[r2SCAN] D03-ordered triiron aluminide: atomic volume = 12.1 Å³ per atom
[r²SCAN+rVV10] calcium hafnium nitride Ca₂HfN₂ in P3̄m1, #164: magnetic moment per atom = 0.00 μB/atom